Relaxed structures from a DFT study of these cases:
- an O vacancy with added N near the interface of amorphous SiO2 on amorphous InGaZnO4
- an O vacancy near the interface of amorphous SiO2 on amorphous InGaZnO4

They can include metastable forms and reference structures, such as a clean host or a free molecule. Learned potentials proposed many of the starting structures, and made any amorphous part.

A periodic cell (Ga20In20NO149Si35Zn20, charge +5), relaxed in r2SCAN:
245
Lattice="11 0 0 0 11 0 0 0 26.3236" pbc="T T T"
Si 9.371 10.087 0.027
O 9.792 0.607 0.129
O 4.233 2.769 0.097
O 6.323 4.47 0.117
O 4.309 7.613 0.125
O 7.693 9.948 0.195
O 6.804 1.876 0.447
Zn 8.918 2.144 0.637
O 0.939 2.381 0.557
O 1.531 7.62 0.566
Zn 0.444 5.914 0.687
Ga 6.357 0.125 0.753
O 9.525 6.112 0.847
O 2.567 10.984 0.804
O 6.881 7.359 0.937
In 5.323 6.084 1.096
O 10.039 9.169 1.227
In 8.725 7.65 1.921
Ga 0.814 8.694 2.036
O 8.888 3.254 2.198
O 0.829 4.778 2.298
In 1.918 1.097 2.356
O 5.947 10.719 2.476
O 4.285 5.39 2.687
Zn 4.467 9.421 2.771
Ga 10.501 3.619 2.938
O 2.597 8.491 2.926
Zn 2.579 4.401 3.037
O 5.873 2.812 3.12
O 10.769 7.492 3.138
O 0.726 10.318 3.113
O 0.321 2.028 3.332
Zn 7.743 2.463 3.496
O 3.454 10.97 3.521
O 2.981 2.598 3.558
O 8.042 8.52 3.694
Ga 5.526 4.473 3.82
Zn 3.526 7.066 3.938
Zn 7.313 10.271 3.866
O 6.947 5.619 3.962
In 5.025 1.199 4.102
O 8.475 0.802 4.233
Zn 0.469 5.951 4.178
O 5.039 8.211 4.295
Ga 2.136 9.892 4.266
O 10.18 4.464 4.604
O 2.361 5.705 4.625
In 10.547 0.625 4.686
Zn 6.737 7.377 4.92
In 9.779 8.233 4.875
Ga 2.506 2.166 5.321
O 6.124 10.858 5.326
O 1.647 0.548 5.477
O 7.159 3.079 5.545
O 4.693 4.551 5.462
In 8.233 4.895 5.511
O 2.562 8.962 5.753
O 10.568 9.835 5.793
O 8.532 6.923 5.92
O 4.215 1.872 5.99
O 0.145 6.953 6.033
Zn 4.982 9.299 6.036
Ga 3.069 4.963 6.285
In 7.834 1.207 6.391
O 10.011 1.813 6.375
O 1.785 3.525 6.373
Zn 10.779 3.607 6.417
Ga 1.693 7.651 6.689
Ga 5.535 3.478 6.774
O 6.182 7.932 6.966
O 9.384 4.739 7.345
O 2.877 6.43 7.328
In 1.966 10.517 7.344
Ga 9.911 6.59 7.497
O 8.125 10.482 7.494
O 6.577 4.875 7.626
O 4.166 10.128 7.612
O 6.085 1.824 7.668
Zn 9.989 9.853 7.679
Ga 4.479 0.935 7.767
O 3.935 3.957 7.921
Ga 7.48 8.814 7.939
O 2.709 1.281 8.27
O 9.199 8.119 8.278
O 1.46 8.657 8.261
Zn 10.281 1.658 8.424
Zn 5.655 6.577 8.379
O 0.262 0.009 8.539
O 8.429 2.207 8.517
Ga 2.328 3.062 8.474
Ga 7.89 4.011 8.669
O 0.328 6.146 8.723
O 0.485 3.242 8.784
In 2.234 6.929 9.417
O 4.289 7.59 9.444
Ga 6.782 1.454 9.463
Ga 10.706 4.696 9.649
O 5.006 0.669 9.733
O 6.816 9.067 9.653
In 4.725 9.559 9.812
Zn 4.784 4.099 9.875
O 8.881 4.932 9.947
O 6.564 3.282 9.979
Zn 0.839 9.639 10.039
O 3.086 3.038 10.261
O 6.212 6.068 10.408
O 3.395 5.552 10.579
O 2.767 10.095 10.722
O 7.637 0.69 10.92
In 3.042 1.108 10.932
O 10.246 10.335 10.888
In 8.317 9.576 10.994
O 1.307 7.998 11.074
Ga 7.859 5.866 11.232
O 0.453 4.992 11.318
Ga 4.715 6.711 11.307
O 9.728 2.525 11.422
Zn 2.277 4.255 11.524
O 8.871 7.339 11.693
Ga 10.519 0.897 11.873
In 7.708 2.649 11.885
O 1.208 1.623 11.953
O 4.734 8.508 11.975
O 5.653 2.537 12.388
In 0.097 6.924 12.381
Zn 10.513 3.868 12.612
O 7.572 4.651 12.595
In 2.65 8.944 12.714
O 3.532 1.069 13.013
O 4.508 5.713 13.03
O 7.56 9.485 12.955
O 9.839 0.059 13.434
O 2.382 4.174 13.446
O 2.142 6.88 13.353
Si 5.02 1.494 13.506
Ga 5.704 9.166 13.503
O 5.883 0.128 13.615
Zn 8.474 7.878 13.624
O 10.228 5.506 13.667
O 10.356 8.41 13.71
O 1.303 10.2 13.683
In 5.886 4.247 13.859
Si 3.057 5.629 13.868
Zn 7.848 0.186 13.957
In 1.849 2.044 13.974
O 8.142 2.109 14.041
O 10.778 2.697 14.101
Si 10.794 9.909 14.154
O 6.551 7.633 14.286
O 4.037 9.198 14.44
O 4.964 2.546 14.722
Si 9.406 2.581 14.986
Si 9.729 5.468 15.216
O 3.41 5.657 15.435
O 8.6 6.667 15.353
O 9.022 4.056 15.524
O 6.338 5.237 15.527
Si 6.941 6.691 15.579
O 10.408 10.075 15.727
O 2.006 2.005 15.961
Si 4.022 9.671 16.018
O 9.724 1.602 16.219
O 10.958 5.694 16.201
O 5.378 10.539 16.188
O 7.896 10.829 16.242
O 2.722 10.527 16.391
Si 9.496 0.056 16.63
O 4.413 3.738 16.965
Si 3.56 5.096 16.956
O 6.581 7.41 16.958
O 4.153 8.431 17.012
Si 6.519 0.18 17.115
Si 2.412 0.96 17.111
O 6.265 1.768 17.27
O 2.068 4.833 17.53
Si 0.595 5.497 17.67
Si 5.199 7.499 17.817
O 3.739 1.429 17.925
Si 4.938 2.517 17.863
O 4.396 6.106 17.912
O 1.23 0.785 18.189
O 9.787 10.829 18.183
O 0.718 7.005 18.253
O 10.635 4.572 18.605
O 6.625 10.512 18.571
Si 10.899 0.62 19.081
O 5.732 8.114 19.219
O 5.319 3.089 19.322
O 10.247 2.057 19.425
O 2.756 8.304 19.474
Si 1.456 7.35 19.639
Si 5.992 9.636 19.767
Si 10.507 3.574 19.874
O 1.988 5.928 20.191
O 4.51 10.144 20.209
O 0.216 10.792 20.416
O 5.191 5.461 20.604
O 0.455 8.137 20.642
Si 4.918 3.863 20.664
Si 3.492 9.01 20.745
O 0.85 3.611 20.754
O 9.341 4.027 20.936
O 3.347 3.715 20.985
Si 2.027 4.622 21.114
O 6.906 9.716 21.087
Si 0.742 9.582 21.343
O 4.29 7.862 21.587
O 2.336 9.7 21.641
Si 5.173 6.534 21.813
O 5.75 3.221 21.886
O 6.738 6.822 22.095
Si 9.147 3.834 22.516
O 1.91 5.236 22.62
Si 6.917 10.261 22.621
O 6.269 0.752 22.724
O 10.996 9.633 22.764
Si 6.523 2.316 22.941
O 8.101 2.675 22.893
O 9.065 7.829 22.917
O 8.488 10.426 23.019
O 4.521 5.801 23.136
Si 7.927 6.726 23.142
O 8.628 5.23 23.231
O 10.56 3.474 23.308
Si 9.572 9.3 23.398
O 6.192 9.245 23.633
Si 3.062 5.413 23.712
O 3.22 3.886 24.337
O 5.968 2.746 24.433
O 7.343 6.804 24.683
O 3.15 1.031 24.787
O 2.652 6.567 24.771
Si 10.816 3.701 24.866
O 9.738 9.272 25.01
Si 3.117 2.584 25.222
O 2.808 9.286 25.163
O 0.709 4.9 25.392
In 6.262 8.523 25.501
N 1.236 2.702 25.73
O 9.402 3.562 25.65
In 8.218 5.326 25.848
Si 2.78 7.789 25.808
Si 3.367 10.693 25.774
Si 5.839 2.956 26.011
O 4.979 10.444 26.054
